Computed values

With PBEsol, we obtain for ZnScAlO4 (R3m) (at 4 GPa) a lattice constant a of 3.196 angstrom, a lattice constant c of 25.11 angstrom, a crystal density of 4.517 g/cm³ and a nearest-neighbor distance averaged over all atoms of 1.912 angstrom. With rVV10, we obtain for SnNbSr$_{2}$O$_{6}$ (No. 123) (remark: doubtful: it includes the strain energy of another functional's geometry) an E$_{form}$ of -2.66 eV/atom. With LDA, we obtain for AlTlTe$_{2}$ (No. 140) a calculated direct band gap of 0.238 eV. With PBEsol, we obtain for gamma-Sn$_{3}$N$_{4}$ (at a pressure of 9 GPa) (remark: doubtful) a harmonic mean of the directional hole effective masses of 0.809 m_e. Calculations on Co3Pt2Pd3 (P4mm) with EAM (force field) (remark: without LO-TO splitting) yield a maximum zone-center phonon frequency (no LO-TO splitting) of 257 cm^-1. Calculations on magnetite (Fe$_{3}$O$_{4}$) (No. 227) with PBE yield a lattice constant a of 8.391 angstrom, a crystal density of 5.206 g/cm³ and a nearest-neighbor distance averaged over all atoms of 1.933 angstrom. As measured, it has a = 8.39 Å (spinel, 298 K) and a density of 5.2 g/cm³ (magnetite, synthetic). With LAK, we obtain for InGaAs2 (Pmn21) a calculated direct band gap of 0.796 eV. Experiment gives Ga0.5In0.5As (alloy, F-43m) a band gap of 0.72 eV (polycrystal, 300 K, direct, n = 5e16 to 2.5e18 cm-3, photoconductivity). With PBE+D3(BJ), we obtain for AuTlCl4 (C2/m) (remark: doubtful) a density of electronic states g(E) within roughly 0.2 eV on either side of the Fermi level of 0.368 states/eV per atom. Calculations on BaGa2SnO6 (R32) with PET-OMat-S (machine-learned potential) (remark: without LO-TO splitting) yield a maximum zone-center phonon frequency (no LO-TO splitting) of 696 cm^-1. With PBE, we obtain for TaLuLa$_{2}$O$_{7}$ (No. 65) a V/N of 14.7 Å^3/atom. With PBE, we obtain for normal spinel Ga$_{2}$MgO$_{4}$ a V/N of 10.8 Å^3/atom. With r2SCAN, we obtain for an isolated sheet of Sb$_{2}$Se$_{2}$Te a CBM effective mass of 0.15 m_e. Calculations on YScInN3 (P3m1) with PBEsol yield a V/N of 12.6 Å^3/atom. Calculations on Bi$_{2}$Sn$_{6}$AuNi (No. 5) (ε$_{biax}$ = -2.25% in the (010) plane, all other strains zero) with PET-OMat-S (machine-learned potential) yield a strain energy of 11.34 meV/atom and a mean in-plane stress σ$_{∥}$ (positive = tensile) of -3.324 GPa. Calculations on Ag$_{3}$W (No. 139) with SevenNet-l3i5 (machine-learned potential) yield a lowest optical phonon frequency at Γ (imaginary shown as negative) of 76.56 cm^-1. With PBEsol, we obtain for WIrCoAl (P4mm) (on the lattice of TiIrCoAl) (remark: doubtful) an average Fermi velocity of 2.429 10⁵ m/s and a ħω_p,c of 2.388 eV.